Task: estimate the r2SCAN on HSE06 geometries result for a gallium-on-nitrogen antisite defect in wurtzite GaN (charge +3, spin 1/2, about Cs symmetry, nucleus: Ga with 2 N at 2.13 Å and 3 Ga at 2.38 to 2.39 Å, part of the defect and with the most spin) (remark: this charge is never the stable one; the isotropic part lacks core polarization; in a test radical the isotropic part was over 25% off the all-electron value).
Answer: ⁶⁹Ga isotropic hyperfine coupling 469 MHz and dipolar hyperfine coupling T(⁶⁹Ga) (A∥ = A_iso + 2T) 125 MHz